Simulation summary

1. arsenic dangling bond with two Ga back-bond neighbors near the interface between Al₂O₃ and As-terminated GaAs(001), 0.7 Å into the GaAs from interface 1, the upper As-terminated (001) face of GaAs against Al2O3, total charge +1, reaction: As-H + H in a bond of the channel → bare As + H2: r²SCAN (remark: one path at one site in one model; the bonds that change differ from those named; only one step of a longer route, starting from an intermediate; a lower spin state wasn't relaxed; not checked against measurements) energy of the transition state measured from the separated neutral dangling bond, H₂ gas molecule and hole at the top of the GaAs valence band 0.43 eV